* AgGaSTe (Cc, no. 9), neutral point defect v_Ag: r²SCAN+rVV10 with the RPA's correction energy of a vacancy of Ag with the RPA's correction 0.75 eV
* BaGeMg (P4/nmm, no. 129): DFT-r2SCAN net moment 0.00 μB per atom
* ordered Zr1.5Ti0.5Cu (P4mm, no. 99): DFT-r2SCAN bulk modulus 118 GPa
* I4MgPb (P2/m, no. 10): HSE06+D3 computed least direct gap 3.66 eV, computed band gap with spin-orbit coupling 2.56 eV, density 5.63 g/cm³, energy above competing phases 20 meV/atom